HSE06 ΔSCF on r²SCAN geometries run on InGaZnO4 [P2/m], interstitial F, Ga and Zn ordered in rows, charge -1, atom: O with 2 Ga at 1.83 to 2.02 Å and 2 Zn at 2.07 to 2.08 Å, 2.4 Å from the defect (remark: such values missed their lab check) finished: O 1s core-level shift relative to the same site in the perfect crystal = -0.72 eV, O 1s binding energy minus its site-averaged value in the defect-free lattice = -0.66 eV
HSE06 ΔSCF on r²SCAN geometries run on amorphous In-Zn oxide (In:Zn = 1:1), O atom (neighbours Zn at 1.91 Å (which has 4 O), Zn at 1.97 Å (4 O), Zn at 2.07 Å (4 O), In at 2.20 Å (5 O); 2.55 Å from the defect) at interstitial H (charge -1; as H on metal; nearest metals Zn at 1.7 Å, In at 1.8 Å, Zn at 2.5 Å, In at 2.8 Å and Zn at 3.3 Å) (remark: not checked against measurements; a learned potential made the glass; usually not the lowest form at this charge; without the cell's charged background, about 0.2 eV higher per unit of positive charge) finished: O 1s XPS binding energy shift vs. the mean over O atoms in the defect-free film = -0.18 eV
r²SCAN ΔSCF on r²SCAN+rVV10 geometries run on HfO2(-111) (monoclinic, hydroxylated, 2.3 terminal OH nm⁻² + 2.3 bridging OH nm⁻²), O atom (in C6H18HfN3O3; bonded to C, O and Hf) of the adsorbed product of the step O-Hf(NMe2)3* + O3 → O-Hf(NMe2)2(NMeCH2-OOOH)* (earlier: Hf(NMe2)4 binds at O-H and loses NMe2 as HNMe2), surface coverage 0.76 nm⁻² (remark: not checked against measurements; the product may have lower forms; less sure, as electrons probably drifted into a level that the hole pulls down) finished: ΔBE(O 1s) vs. O bonded to O in O3(g) = -3.47 eV, core-hole screening component of the O 1s XPS shift relative to O-bonded O in gaseous O3 = -2.73 eV
HSE06 ΔSCF run on Hf0.5Zr0.5O2 on SiO2/Si(001), O atom (bonded to 1 Si at 1.60 Å and 1 Hf at 1.99 Å with an angle of 131°; 1.7 Å into the amorphous SiO2 from the SiO2/Hf0.5Zr0.5O2 interface nearest the channel's lower face) in a stack (remark: atoms' shifts narrowly missed their lab check; one small model of the interface) finished: O 1s core-level shift (CLS) from the average BE inside the amorphous SiO2 covering the channel's upper face = -1.44 eV
r²SCAN ΔSCF on HSE06 geometries run on structural model 2 of SiO2 on (001)-oriented Si, O atom (bonded to 2 Si at 1.61 to 1.65 Å with an angle of 149°; 3.4 Å from the defect's centre; 0.6 Å into the amorphous SiO2 from the interface) at a Si dangling bond (backed by three Si, a centre of the Pb family) (charge -1; 0.9 Å into the Si from the interface) in a stack (remark: atoms' shifts narrowly missed their lab check; one small model of the interface) finished: O 1s binding energy shift relative to the average inside the defect-free amorphous SiO2 = -1.67 eV
RPBE ΔSCF on r²SCAN+rVV10 geometries run on clean Ru(0001) surface, O atom (bonded to C and Si, and to Ru of the surface) of intact adsorbed SiMe3(OEt), surface coverage 0.99 nm⁻² (remark: not checked against measurements; at best metastable, as a reacted form is lower) finished: core-level O 1s binding-energy shift (relative to O bonded to C and Si in gaseous SiMe3(OEt), after adding the adsorbate-free surface's work function) = -0.04 eV
PBEsol ΔSCF on HSE06 geometries run on Al2O3/cation-terminated In0.5Ga0.5As(001), O atom (bonded to 3 Al at 1.75 to 1.98 Å; 2.6 Å from the defect's centre; 5.8 Å into the amorphous Al2O3 from the interface) at an O vacancy (charge 0; 4.5 Å into the amorphous Al2O3 from the interface) in a stack (remark: atoms' shifts narrowly missed their lab check; one small model of the interface; the alloy is an ordered stand-in) finished: O 1s binding energy shift relative to the average inside the defect-free amorphous Al2O3 = -0.36 eV, initial-state (IS) core-level shift ΔEIS of O 1s, with the mean binding energy inside the defect-free amorphous Al2O3 taken as zero = 0.03 eV, core-hole relaxation contribution to the O 1s chemical shift vs. the defect-free a-Al2O3 interior average = -0.39 eV
HSE06 ΔSCF on r²SCAN+rVV10 geometries run on amorphous SiO2 surface with OH at an areal density of 4.1 nm⁻², O atom (in a molecule with no bond to the surface; bonded to C and Hf; accepting an H bond from O) of intact adsorbed Hf(MeCp)2Me(OMe), surface coverage 0.69 nm⁻² (remark: not checked against measurements; one small patch, and a learned potential made the glass; the surface is metastable, as it has a lower form) finished: core-level O 1s binding-energy shift (relative to O bonded to C and Hf in gaseous Hf(MeCp)2Me(OMe)) = 0.66 eV
r²SCAN ΔSCF run on amorphous In-Ga-Zn-O (In:Ga:Zn = 2:2:1), O atom (of a hydroxyl; neighbours Zn at 1.99 Å (which has 4 O), Ga at 2.05 Å (5 O), In at 2.24 Å (4 O); H at 0.977 Å; 0.98 Å from the defect) at interstitial H (charge -1; as a hydroxyl; nearest metals Ga at 2.3 Å, In at 2.4 Å, In at 2.4 Å, Zn at 2.5 Å and Ga at 2.5 Å) (remark: a learned potential made the glass; it may ionize in a larger cell; metals trap two of the electrons, and in HSE06 such forms are almost never as stable as charge +1; without the cell's charged background, about 0.2 eV higher per unit of positive charge) finished: O 1s XPS binding energy shift vs. the mean over O atoms in the defect-free film = 0.98 eV
HSE06 ΔSCF run on a-SiO2/a-InGaZnO4 stack (model 2), O atom (bonded to 2 Si at 1.62 to 1.64 Å with an angle of 136°; 2.9 Å from the defect's centre; 6.3 Å into the amorphous SiO2 from the interface) at an O vacancy with added NH (charge 0; 6.3 Å into the amorphous SiO2 from the interface) in a stack (remark: atoms' shifts narrowly missed their lab check; one small model of the interface) finished: ΔEB(O 1s) relative to the same atom in the defect-free system = -0.21 eV
r²SCAN ΔSCF on HSE06 geometries run on amorphous Hf0.5Zr0.5O2 on amorphous SiO2, O atom (bonded to 3 Zr at 2.04 to 2.12 Å; 1.6 Å into the amorphous Hf0.5Zr0.5O2 from the interface) in a stack (remark: atoms' shifts narrowly missed their lab check; one small model of the interface) finished: oxygen 1s binding energy minus its average over the interior of the amorphous Hf0.5Zr0.5O2 layer = 0.49 eV
LAK ΔSCF on r²SCAN geometries run on amorphous In-Ga-Zn-O (In:Ga:Zn = 1:1:2), O atom (neighbours Zn at 1.94 Å (which has 4 O), In at 2.13 Å (5 O), In at 2.27 Å (4 O), In at 2.38 Å (5 O); 3.78 Å from the defect) at an O vacancy (charge 0; the missing O was bonded to 2 In and 1 Ga; nearest metals In at 2.0 Å, In at 2.4 Å, Ga at 2.6 Å, Zn at 3.1 Å and In at 3.8 Å) (remark: not checked against measurements; a learned potential made the glass) finished: O 1s XPS binding energy shift vs. the mean over O atoms in the defect-free film = -0.11 eV
r²SCAN ΔSCF run on amorphous In-Ga-Zn-O (In:Ga:Zn = 1:3:2), O atom (neighbours Ga at 1.85 Å (which has 4 O), Ga at 1.88 Å (4 O), In at 2.12 Å (5 O); 3.12 Å from the defect) at an O vacancy (charge +2; the missing O was bonded to 1 In and 2 Ga; nearest metals Ga at 2.2 Å, In at 2.6 Å, Ga at 3.0 Å, Zn at 3.4 Å and In at 3.5 Å) (remark: not checked against measurements; a learned potential made the glass; includes a lasting rearrangement of the glass; without the cell's charged background, about 0.2 eV higher per unit of positive charge) finished: O 1s XPS binding energy shift vs. the mean over O atoms in the defect-free film = 0.29 eV
LAK ΔSCF on r²SCAN geometries run on amorphous In-Ga-Zn-O (In:Ga:Zn = 2:1:2), O atom (of a hydroxyl; neighbours Zn at 2.04 Å (which has 4 O), In at 2.23 Å (5 O), In at 2.41 Å (4 O); H at 0.984 Å; 0.98 Å from the defect) at interstitial H (charge -1; as a hydroxyl; nearest metals Zn at 2.6 Å, In at 2.7 Å, In at 2.7 Å, Zn at 2.9 Å and In at 2.9 Å) (remark: a learned potential made the glass; it may ionize in a larger cell; metals trap two of the electrons, and in HSE06 such forms are almost never as stable as charge +1; without the cell's charged background, about 0.2 eV higher per unit of positive charge) finished: O 1s XPS binding energy shift vs. the mean over O atoms in the defect-free film = 1.04 eV
r²SCAN ΔSCF run on rhombohedral perovskite lanthanum aluminate, N(O), charge +3, atom: O with 1 N at 1.51 Å, 1 Al at 1.96 Å and 3 La at 2.47 to 2.85 Å, 1.5 Å from the defect (remark: such values missed their lab check) finished: change in oxygen 1s binding energy from its perfect-crystal value = 2.65 eV, initial-state component of the oxygen 1s XPS chemical shift, referenced to the defect-free host = 2.89 eV, ΔEB(O 1s) due to final-state effects (vs. the pristine host) = -0.24 eV
LAK ΔSCF on r²SCAN geometries run on amorphous In-Ga-Zn-O (In:Ga:Zn = 3:1:2), O atom (of those within 4 Å) whose 1s level changes most at an O vacancy (charge +2) (remark: not checked against measurements; a learned potential made the glass; without the cell's charged background, about 0.2 eV higher per unit of positive charge; some sites include a lasting rearrangement of the glass) finished: average O 1s chemical shift for oxygen bonded to 1 In, 1 Ga and 1 Zn (3 sites, relative to the mean oxygen binding energy in the defect-free film) = 0.38 eV